crystal  space group  system  functional  remark  result  expt.
ZnMg3Te4  P63mc  -  PET-MAD-S 1.6 (machine-learned potential)  -  enthalpy of mixing ΔH_mix from the P63mc end members MgTe and ZnTe 8.467 meV atom⁻¹  -
2H-tin disulfide  P-3m1  2D form, 5-layer stack  PBE+D3(BJ)  -  electron affinity 5.21 eV  SnS2 (P-3m1): electron affinity 4.2 eV
HfTi5N6  C2/m  (100) surface, 6.5 Å film  PET-OMat-S (machine-learned potential)  -  surface energy per unit area 1.32 J/m^2  -
TiGeSi2N4O2  P1  -  optB86b-vdW  doubtful  conduction-band effective mass 1.44 m₀  -
Cu2Au7Zn3  P-62m  -  LDA  -  volume per atom 15.1 A^3/atom  -
SnGe2Si9  Cm  -  rev-vdW-DF2  -  hole effective mass (harmonic mean over directions) 0.193 m₀  -
Na2BrCl  P4/mmm  -  HSE06@PBE  -  calculated largest spacing between adjacent energy levels near the Fermi level 5.773 eV; calculated gap between the highest occupied and lowest unoccupied levels 5.773 eV  -
Al5P2As3  I-4m2  (100) surface, 7.9 Å film  r²SCAN  -  surface energy per unit area 0.91 J/m^2  -
TaP (tantalum phosphide)  P-6m2  (11-20) face, 13.1-Å-thick slab  PBE  -  electron work function 4.20 eV  -
Ba2SnTiO6  Fm-3m  Fe substituting for Ti, 1 in 4  PBEsol  -  largest local magnetic moment (spin contribution) 3.163 Bohr magnetons  -
VScS2Se2  P3m1  v_S^{0} center (next to 3 Sc), 24 atoms per supercell  PBE+D3(BJ)  -  density of states N(E) averaged over approximately EF ± 0.4 eV 0.443 states/eV per atom; spin polarization ratio near the Fermi energy -11.87 %; total spin magnetic moment of the cell 3.356 Bohr magnetons; largest local magnetic moment (spin contribution) 0.764 Bohr magnetons  -
Al4TeSe2S  P3m1  Sn substituting for Al (site 4 of 4), under +0.75% of biaxial strain in the (0001) plane (on the ordered crystal's own axes), 25% Sn  PBEsol+D3(BJ)  -  calculated gap between the highest occupied and lowest unoccupied levels 0.000 eV  -
MgSnN2 (magnesium tin nitride)  R3m  (11-20) face, 5.1-Å-thick slab  r²SCAN  -  electron affinity 4.69 eV  -
GaSb (gallium antimonide)  -  film with its surfaces parallel to the (10-10) planes, thickness ~11 Å, As replacing the outermost Sb atoms  PBEsol  -  valence band maximum below the vacuum level 4.79 eV  -
Ag3TlSe2  C2/m  -  r²SCAN  -  ρ_calc 7.929 g/cm^3; mean NN distance 2.749 Å; lattice constant a 16.49 Å; b 4.330 Å; unit cell dimension c 8.865 Å; angle β between the conventional lattice vectors a and c 114.8 °  -
In5P2AsSb2(11-20) surface  R3m  6.5-Å-thick slab  PBEsol  -  electron affinity 4.56 eV  -
NiTiTa2O8  Imm2  Hf substituting for Ta (site 2 of 2), 1 in 6  PBE  -  total spin magnetic moment of the cell 5.059 Bohr magnetons; largest local magnetic moment (spin contribution) 1.545 Bohr magnetons  -
WMo  Pmmm  (001) surface, 4.4 Å film  PBEsol  -  electron work function 4.58 eV  -
GaAl2N3  Cmc21  neutral N-on-Ga antisite, 24-atom cell, from the pure elements  LDA  doubtful: it includes the strain energy of another functional's geometry  energy of formation 7.34 eV  -
Ta3Ge2Si4  -  film with its surfaces parallel to the (001) planes, thickness ≈ 13 Å, indexed as {0001} in the underlying hexagonal cell, Sn substituted for the outermost Si  PBEsol  -  calculated energy band gap 0.00 eV  -
YScSiO5  C2  Cl substituting for O (site 3 of 10), 1 in 20  SevenNet-0 (machine-learned potential)  -  energy of substitution 4.19 eV  -
SnSi3C2Ge2  P3m1  In_Sn center, substituted fraction x = 1/4  PBEsol  doubtful  density of states N(E) averaged over approximately EF ± 0.4 eV 0.113 states/eV per atom  -
Ge3Si3N8  P-6  Si_Ge^{0} center, 28 atoms per supercell  PBE+D3(BJ)  -  calculated largest spacing between adjacent energy levels near the Fermi level 2.961 eV; calculated gap between the highest occupied and lowest unoccupied levels 2.961 eV  -
orthorhombic osmium diboride(100) surface  -  7.2-Å-thick slab  PBE  doubtful: it includes the strain energy of another functional's geometry  surface energy per unit area 2.58 J/m^2  -